{"compound": "NaHg2AcF8", "space_group": "No. 10", "method": "DFT-r2SCAN", "2p orbital population per F atom (occupied states)": 5.6, "DOS-weighted average of E − E_VBM over occupied F 2p states [eV]": -1.95}
{"compound": "LaIr4Ge2", "space_group": "No. 136", "method": "DFT-r2SCAN", "5d orbital population per La atom (occupied states)": 2.3, "occupied La 5d band centre relative to EF [eV]": -3.35, "4f orbital population per La atom (occupied states)": 0.2, "occupied La 4f band centre relative to EF [eV]": -2.08, "5d orbital population per Ir atom (occupied states)": 7.9, "occupied Ir 5d band centre relative to EF [eV]": -3.43}
{"compound": "La4AuTe2Se", "space_group": "No. 10", "method": "r2SCAN+rVV10", "5d orbital population per La atom (occupied states)": 2.2, "occupied La 5d band centre relative to EF [eV]": -2.55, "4f orbital population per La atom (occupied states)": 0.2, "occupied La 4f band centre relative to EF [eV]": -2.43, "5d orbital population per Au atom (occupied states)": 9.5, "occupied Au 5d band centre relative to EF [eV]": -5.10}
{"compound": "Sc6Pd5Al", "space_group": "Cmmm", "method": "DFT-r2SCAN", "3d orbital population per Sc atom (occupied states)": 1.8, "occupied Sc 3d band centre relative to EF [eV]": -2.25, "4d orbital population per Pd atom (occupied states)": 9.3, "occupied Pd 4d band centre relative to EF [eV]": -3.65, "3p orbital population per Al atom (occupied states)": 2.7, "occupied Al 3p band centre relative to EF [eV]": -2.42}
{"compound": "VCr2Rh9", "space_group": "No. 123", "method": "DFT-r2SCAN", "3d orbital population per V atom (occupied states)": 3.7, "occupied V 3d band centre relative to EF [eV]": -2.40, "3d orbital population per Cr atom (occupied states)": 4.9, "occupied Cr 3d band centre relative to EF [eV]": -2.29, "4d orbital population per Rh atom (occupied states)": 8.2, "occupied Rh 4d band centre relative to EF [eV]": -3.07}
{"compound": "BaCaBiSbO6", "space_group": "No. 16", "method": "DFT-r2SCAN", "5s orbital population per Sb atom (occupied states)": 0.7, "DOS-weighted average of E − E_VBM over occupied Sb 5s states [eV]": -8.22, "5p orbital population per Sb atom (occupied states)": 1.1, "DOS-weighted average of E − E_VBM over occupied Sb 5p states [eV]": -4.92, "2p orbital population per O atom (occupied states)": 5.2, "DOS-weighted average of E − E_VBM over occupied O 2p states [eV]": -2.67}
{"compound": "Ga2Sn3Br8", "space_group": "No. 12", "method": "r2SCAN+rVV10", "4p orbital population per Br atom (occupied states)": 5.3, "DOS-weighted average of E − E_VBM over occupied Br 4p states [eV]": -2.83}
{"compound": "Sr2Rh3Pt", "space_group": "No. 166", "method": "DFT-r2SCAN", "4d orbital population per Rh atom (occupied states)": 8.5, "occupied Rh 4d band centre relative to EF [eV]": -1.88, "5d orbital population per Pt atom (occupied states)": 9.1, "occupied Pt 5d band centre relative to EF [eV]": -3.08}